Computed values

According to RPBE//r2SCAN+rVV10, H2 adsorbed on a full inhibitor layer of (dimethylamino)trimethylsilane (bound by SiMe3(NMe2) → SiC5H14N* + ½ H2; 2.0 per nm²) on clean W(110) (simulation cell cross-section 1.48 nm²) (remark: r2SCAN+rVV10 missed its lab check on layers' densities and losses) has an energy of molecular adsorption, with negative values meaning bound of 0.04 eV.

At the optB88-vdW//r2SCAN+rVV10 level, dimethylamine adsorbed on a full inhibitor layer of (dimethylamino)trimethylsilane (bound by SiMe3(NMe2) + H* → SiC3H9* + C2H7N; 0.7 per nm²) on methylated a-SiO2 slab modeling SiOCH, bearing 2.8 Si-CH3 groups and 1.4 OH groups per nm² (simulation cell cross-section 1.45 nm²) (remark: r2SCAN+rVV10 missed its lab check on layers' densities and losses; one patch of a glass that a learned potential made; the slab may have a lower form) shows an energy of molecular adsorption, with negative values meaning bound of -0.46 eV.